DD-RSH-CAM run on Al3InP4 in P-43m, No. 215, zirconium at the aluminum position (Zr_Al), an ordered alloy finished: nearest-neighbour Zr–P distance, charge state +1 = 2.50 Å, off-center displacement of Zr (charge state +1) = 0.02 Å, nearest-neighbour Zr–P distance, charge state 0 = 2.53 Å, off-center displacement of Zr (charge state 0) = 0.01 Å